[PBE] orthorhombic GaAlAs2 [Pmc21]: calculated energy band gap = 0.98 eV
[r²SCANh] cubic Li3Bi [Fm-3m]: calculated energy band gap = 1.12 eV; vs measured: band gap = 0.7 eV (thermal gap)